First-principles data

## Ag₁₄In₇Ga₆SbO₂₈ (space group P-3)
r2SCANh results
calculated E_gap: 0.99 eV

## HfZr₃O₈ (space group P-1)
DD-r2SCANH with spin-orbit coupling results
calculated E_gap: 6.05 eV

## SrSnTe₂ (space group Pmn2₁)
r2SCAN results
calculated E_gap: 1.01 eV

## Ni₃InSnSe₂ (space group R-3m)
r2SCAN results
calculated E_gap: 0.00 eV